First-principles data

- α-aluminium oxide in R3̄c, F_O defect, charge 0, spin 1/2, about C2 symmetry, nucleus: Al with 6 O at 1.86 to 1.99 Å, 3.51 Å from the atom with the most spin, mean of 2 alike: DD-PBE0 on HSE06 geometries (remark: this charge is never the stable one) ²⁷Al CQ 2.09 MHz, atomic spin population (Voronoi partitioning) 0.003 electrons
- wurtzite aluminium nitride in P6₃mc, N_Al defect, charge -3, spin 1/2, about C1 symmetry, nucleus: Al with 4 N at 1.81 to 1.90 Å, 2.89 Å from the atom with the most spin: PBEsol on HSE06 geometries (remark: the sign means little, as η is near 1) ²⁷Al CQ 4.27 MHz